DFT results

r²SCAN predicts that an O atom (bonded to 3 In and 1 Ga; 2.72 Å from the defect) at an O vacancy (charge +2; the missing O was bonded to 3 In; nearest metals In at 2.2 Å, In at 2.3 Å, In at 2.5 Å, In at 3.4 Å and In at 3.4 Å) in amorphous In-Ga oxide (In:Ga = 2:1) (remark: such values missed their lab check; a learned potential made the glass) has a ¹⁷O quadrupole coupling constant (C_Q) of -2.53 MHz and an EFG asymmetry parameter η of 0.44.
r2SCAN+rVV10 gives the band of the antisymmetric deformation of CH3 bonded to Ru (mixed with the antisymmetric deformation of CH3 bonded to In; 2 modes per cell) at the reacting site after the step InMe3 → InMe2* + Me* on Ru(0001)-(2×2)-O (hcp hollow, 1/4 ML) (lateral cell size 1.0 nm²) (remark: the product may have lower forms) a weight of the assigned motion in the band of 60 %.
r²SCAN gives an O atom (bonded to 1 Ga and 2 Zn; 3.18 Å from the defect) at an O vacancy holding one H (charge -1; as H on metal; the missing O was bonded to 1 Ga and 2 Zn; nearest metals Ga at 1.7 Å, Zn at 2.0 Å, Zn at 2.3 Å, Zn at 2.8 Å and Ga at 3.6 Å) in amorphous ternary oxide containing gallium and zinc in a mole ratio of 1 to 1 (remark: such values missed their lab check; a learned potential made the glass; it may ionize in a larger cell; metals trap two of the electrons) a ¹⁷O quadrupole coupling constant (C_Q) of 4.98 MHz and an EFG asymmetry parameter η of 0.83.
harmonic transition-state theory on r2SCAN+rVV10//rev-vdW-DF2 predicts that the elementary step cyclo[C(CH2CH3)(SiI2)CHCHCHCH]* → C5H4Et* + SiI2* on the CoSi2(110) surface terminated by both cobalt and silicon (remark: the same calculation in rev-vdW-DF2 missed its lab check on barriers) has a lg(k_fwd/s⁻¹) at 200 °C of 3.3, a lg(k_fwd/s⁻¹) at 300 °C of 5.3 and a lg(k_fwd/s⁻¹) at 400 °C of 6.8.
r²SCAN gives In-site Zn in bixbyite indium(III) oxide (In site in a shell of 6 O, mean radius 2.19 Å, charge states 0 and -1 with net moments of 1 μB and 0 μB respectively, the 0 state being metastable) (remark: the same atoms are lower as another defect; from an extrapolated curve; such barriers missed their lab check, and real ones can be far lower) a Marcus activation energy for electron capture by the defect in charge state 0 of 0.25 eV.
HSE06 gives Zn substituting for Al near the a-Al2O3/a-InGaZn4O7 interface (a-Al2O3 side, 1.9 Å from interface 2, site with 5 O nearest neighbors) (remark: one site in one model) a total spin moment in charge state -1 of 0.00 μ_B, a d_min of the Zn atom (bond to O, q = -1) of 1.979 Å and a partial charge of the zinc atom from intrinsic atomic orbitals, charge state -1 of 1.53 e.
r2SCAN on HSE06 geometries gives Hf-site Lu in monoclinic hafnia (space group P21/c) (charge 0, spin 1/2, about C1 symmetry, nucleus: O with 3 Hf at 2.04 to 2.16 Å, 2.71 Å from the atom with the most spin) (remark: a lower, rearranged state exists) a ¹⁷O nuclear quadrupole coupling e²Qq/h of -1.59 MHz and a local spin population from Voronoi analysis of 0.092 electrons.
rev-vdW-DF2//r2SCAN+rVV10 gives the reaction Zr(acnac)3* + F* → Zr vacancy + ZrF(acnac)3(g) (acnac = 4-iminopent-2-en-2-olate) at a top Zr atom (originally bonded to 6 F) on (100) face of β-ZrF4 (lateral cell area of 1.54 nm²) (remark: not checked against measurements; a state may be metastable; crowded by its periodic images) a desorption energy (E_des) of the etch product of 2.44 eV.
rev-vdW-DF2 gives the reaction ZrBr* → Zr* + Br* on Al-terminated D023-ZrAl3(110) a Zr-Br bond length in the transition state (breaking bond) of 3.70 Å, a magnitude of the imaginary frequency at the transition state in the rigid-slab approximation of 42 cm^-1, a q_ads(TS), net Bader charge of -0.11 e and a zero-point energy correction to the forward activation energy of -0.01 eV.
HSE06 predicts that N substituting for O near the a-HfO2/a-SiO2 interface (1.3 Å into the amorphous HfO2 from interface 1, at a site bonded to 3 Hf, Fermi level at the VBM of amorphous HfO2, against N2 molecules and O2 molecules) (remark: one site in one model; not checked against measurements) has a defect formation energy in charge state 0 of 5.36 eV and a defect formation energy in charge state -1 of 7.31 eV.
r2SCAN-D4//ωB97X-D3(BJ) predicts that the reactant complex of the gas-phase abstraction Cu(Me-amd) + Cl → Cu(CH3NC(CH3)NCH2) + HCl (doublet; Me-amd: N,N'-dimethylacetamidinate) (remark: not checked against measurements) has a ΔH_298 with respect to the isolated reactants of -376.8 kJ/mol.
r2SCAN+rVV10 gives a surface N atom (bonded to 5 Ta, and to Si of the adsorbate; 0.1 Å above the adsorbate-free surface's top heavy atom) beside intact adsorbed Si(OEt)4 on TaN(100) (cubic, clean, distorted) (adsorbed at a surface density of 0.65 × 10¹⁴ per cm²) (remark: the thin slab distorts; the surface is metastable, as it has a lower form) a shortest N–Ta bond length of 2.14 Å, a max. N-Ta bond distance of 2.76 Å and an interatomic distance of the N-Si bond (substrate to adsorbate) of 1.74 Å.